[DFT (LDA)] antipolar orthorhombic Pbca HfO₂, on a (011) polar-phase template at +1% epitaxial strain, each phase in its own minimum-energy orientation (remark: not checked against measurements): energy relative to the polar orthorhombic Pca2_1 film = -14.7 meV per formula unit